Calculated properties

## cubic GeSn(111) (F4̄3m, #216), Sn termination above Ge
r2SCAN results
vacuum work function: 4.5 eV

## tetragonal Ga₂GeLaPt(112) (I4mm, #107), Pt termination above LaGa₂
r2SCAN results
vacuum work function: 4.0 eV

## tetragonal Al₂Ca₅In(101) (I4/mcm, #140), half a plane of Ca termination above In
r2SCAN results
vacuum work function: 3.1 eV

## rhombohedral InRu₄Zr₃(011̄2) (R3̄m, #166), half a plane of Zr termination above 2 Ru
r2SCAN results
vacuum work function: 3.3 eV

## monoclinic NO₃Zr₈(110) (C2/m, #12), 2 O termination above 2 Zr
r2SCAN results
vacuum work function: 3.8 eV

## tetragonal Ge₂Mn₂U(101) (I4/mmm, #139), U termination above Mn
r2SCAN results
vacuum work function: 2.7 eV

## TaNb2Mn3 (P4/mmm), (100) surface, ending in half a plane of Mn over TaNb2
r2SCAN results
vacuum work function: 4.0 eV

## hexagonal AuSmSn(0001) (P6₃mc, #186), Sm termination above Sn
r2SCAN results
vacuum work function: 3.1 eV

## monoclinic CuLa₂S₆Sb(001) (P2₁/c, #14), La₂S₂ termination above 2 S
r2SCAN results
vacuum work function: 3.9 eV

## UCu4Ag (F-43m), (110) surface, ending in half a plane of Cu over UCu2Ag
r2SCAN results
vacuum work function: 4.0 eV

## cubic GaPdRuSc(110) (F4̄3m, #216), GaPdRuSc termination above GaPdRuSc
r2SCAN results
vacuum work function: 4.1 eV

## hexagonal Ni (nickel) (P6₃/mmc, #194), (101̄1) surface, half a plane of Ni termination above Ni and Ni
r2SCAN results
vacuum work function: 4.7 eV
experiment: Ni (Fm-3m): work function = 5.04 eV

## orthorhombic LaMnSi₂(100) (Cmcm, #63), LaMnSi₂ termination above LaMnSi₂
r2SCAN results
vacuum work function: 3.9 eV

## GdIr2 (Fd-3m), (111) surface, ending in half a plane of Gd over 3 Ir
r2SCAN results
vacuum work function: 3.0 eV

## YPd5Ga2 (I4/mmm), (101) surface, ending in Pd over Ga, Pd and Y
r2SCAN results
vacuum work function: 4.3 eV

## tetragonal Co₃La₂NiP₄(101) (P4̄m2, #115), 1.5 La (out of 2 La) termination above CoP
r2SCAN results
vacuum work function: 2.3 eV